compound & case & theory & remark & formation energy with Fermi level in mid gap [eV] & most stable charge with Fermi level in mid gap [e] & formation energy with Fermi level at valence band top (charge +2) [eV] \\
\hline
hexagonal cadmium selenide & Hf_Cd defect, μi = μi(pure element) for every species & HSE06 hybrid DFT & a hybrid suits this metal reservoir poorly; not checked against measurements & -1.40 & 2 & -2.98 \\